compound, space group, case, functional, specific surface energy [J/m²]
BiInO3(100), #62, 9.1 Å film, SevenNet-l3i5 (machine-learned potential), 0.7
ScLuO3(001), #12, 5.9 Å film, MACE-MPA-0 (machine-learned potential), 0.8
ordered In0.25Ga0.75As(010), #8, 8.2 Å film, SevenNet-l3i5+D3(BJ) (machine-learned potential), 0.7
AuCuSn2(11-20), #164, 8.6 Å film, PET-OMat-S (machine-learned potential), 0.7